Calculated properties

compound & functional & nearest surface Rh distance from adsorbate C [Å] & maximum C–C bond distance in the adsorbate [Å] \\
\hline
cyclo-C(CH2CH3)CH2CH2CHCH adsorption structure on Rh(111) & rev-vdW-DF2 & 2.10 & 1.54 \\